First-principles data

rSCAN run on NbSi2C3 [P3m1, trigonal], B_C center (next to 1 Nb and 3 Si), 1 out of 12 (remark: doubtful: it includes the strain energy of another functional's geometry) finished: substitution energy = 1.06 eV
PBE+D3 run on InAlPSb [R3m], As substituting for P, 1 in 7 finished: substitution energy = -0.02 eV
PBE+D4 run on Al2InAs3 [P3m1, trigonal], Si_Al center (site 2 of 2), 1 out of 8 (remark: doubtful: it includes the strain energy of another functional's geometry) finished: substitution energy = 1.61 eV
DFT-LDA run on GeSb2Te4 [R-3m], Bi substituting for Sb, 1 in 8 finished: substitution energy = -0.01 eV
DFT (PBEsol) run on TeSe5 [C2, monoclinic], P_Te center, +1.5% biaxial strain in the (010) plane (indexed on the ordered cell), 1 in 6 finished: substitution energy = 0.60 eV
DFT (PBEsol) run on Ga2Cd [P-3m1, trigonal], Zn_Ga center, 1 out of 18 (remark: doubtful: it includes the strain energy of another functional's geometry) finished: substitution energy = 0.07 eV
DFT (PBEsol) run on Al2Ru4NbTi [R-3m, rhombohedral], Mo_Nb center, 1 out of 4 finished: substitution energy = 0.71 eV
SevenNet-0 (machine-learned potential) run on inverse spinel cadmium orthostannate [Imma, orthorhombic], P_O center (next to 3 Cd and 1 Sn), 1 out of 16 finished: substitution energy = 4.09 eV